Simulation summary

| formula | symmetry | case | functional | result |
|---|---|---|---|---|
| Ca5 Ge1 La1 N2 Sb1 | Pmmm | (110) surface plane | r2SCAN | surface energy 1.03 J/m² |
| Na3 O6 Sb1 Sr2 | Fddd | - | r2SCAN | volume 14.4 Å³ per atom |